First-principles data

1. Ir2NbTiSr (space group I-4m2): r²SCAN nearest neighbours (Nb–Ir) 2.58 Å, nearest neighbours (Ti–Ir) 2.58 Å, nearest neighbours (Sr–Ir) 3.39 Å
2. U3PaRb2O12 (space group R-3m): r²SCAN nearest neighbours (U–O) 2.07 Å, nearest neighbours (Pa–O) 2.17 Å, nearest neighbours (Rb–O) 3.41 Å
3. RbIO2Cl2 (space group Cmcm): r²SCAN+rVV10 nearest neighbours (I–O) 1.79 Å, nearest neighbours (I–Cl) 2.55 Å, nearest neighbours (Rb–O) 2.77 Å
4. Y6Si2AsSe3 (space group C2/m): r²SCAN nearest neighbours (Y–Si) 2.82 Å, nearest neighbours (Y–As) 2.87 Å, nearest neighbours (Y–Se) 2.96 Å
5. U2CeCs2Se6 (space group C2/m): r²SCAN+rVV10 nearest neighbours (U–Se) 2.89 Å, nearest neighbours (Ce–Se) 2.98 Å, nearest neighbours (Cs–Se) 3.60 Å
6. CaAg4Au (space group F-43m): r²SCAN nearest neighbours (Ag–Ag) 2.75 Å, nearest neighbours (Ag–Au) 3.23 Å, nearest neighbours (Ca–Ag) 3.23 Å
7. PuCdBiO6 (space group P-31c): r²SCAN+U nearest neighbours (Pu–O) 2.01 Å, nearest neighbours (Bi–O) 2.34 Å, nearest neighbours (Cd–O) 2.36 Å
8. ZnNi3B (space group Pmma): r²SCAN nearest neighbours (Ni–B) 2.11 Å, nearest neighbours (Zn–Zn) 2.49 Å
9. Zn2GeAs4 (space group Pnma): r²SCAN nearest neighbours (As–As) 2.44 Å, nearest neighbours (Ge–As) 2.44 Å, nearest neighbours (Zn–As) 2.48 Å
10. ThTl2As2O6 (space group C2/m): r²SCAN+rVV10 nearest neighbours (As–O) 1.77 Å, nearest neighbours (Th–O) 2.30 Å, nearest neighbours (Tl–O) 2.95 Å
11. Cu4Ti3Ge2 (space group P-62m): r²SCAN nearest neighbours (Cu–Ge) 2.39 Å, nearest neighbours (Cu–Cu) 2.42 Å, nearest neighbours (Ti–Cu) 2.55 Å
12. LiTlZnBr4 (space group P21/m): r²SCAN+rVV10 nearest neighbours (Zn–Br) 2.37 Å, nearest neighbours (Li–Br) 2.53 Å, nearest neighbours (Tl–Br) 3.32 Å
13. GaInTlBr3 (space group P2_1/m): r²SCAN+rVV10 nearest neighbours (Ga–Br) 2.62 Å, nearest neighbours (In–Br) 3.02 Å, nearest neighbours (Tl–Br) 3.23 Å
14. InLa2N (space group Cmcm): r²SCAN nearest neighbours (La–N) 2.55 Å, nearest neighbours (In–In) 3.08 Å
15. MoVSr2O6 (space group Pmmm): r²SCAN+U nearest neighbours (V–O) 1.85 Å, nearest neighbours (Mo–O) 1.89 Å, nearest neighbours (Sr–O) 2.73 Å
16. ZrLiKTe3 (space group P2_1/m): r²SCAN+rVV10 nearest neighbours (Li–Te) 2.71 Å, nearest neighbours (Zr–Te) 2.83 Å, nearest neighbours (K–Te) 3.49 Å